Computed values

According to r2SCAN+rVV10, SrAgCuGeS4 (I-4) has a heat of formation of -0.91 eV per atom. At the r2SCAN level, Hf2ZrO6 (P4_2/mnm) shows a heat of formation of -3.73 eV per atom. At the r2SCAN level, half-Heusler MgNiSb shows a heat of formation of -0.44 eV per atom. At the r2SCAN+rVV10 level, KZr2In3 (I4/mmm) shows a heat of formation of -0.24 eV per atom. At the HSE06 level, Cd20PdSe21 (C2/m) shows a heat of formation of -0.58 eV per atom. At the r2SCAN level, Rb2Lu2Ti3O10 (Pc) shows a heat of formation of -3.26 eV per atom. According to r2SCAN, MnTiN2 (P4/mmm) has a heat of formation of -1.26 eV per atom. At the r2SCAN level, Mg4BeGa6Al4Te20 (C2) shows a heat of formation of -0.61 eV per atom. According to r2SCAN, YIr(CN)4 (I4/m) has a heat of formation of -0.29 eV per atom. At the r2SCAN+rVV10 level, GeTa2O6 (C2/c) shows a heat of formation of -2.71 eV per atom. According to r2SCAN, La2SiON2Cl2 (I-4) has a heat of formation of -2.46 eV per atom. According to HSE06, ordered Sc0.25Al0.75N (Pmn2_1) has a heat of formation of -1.54 eV per atom.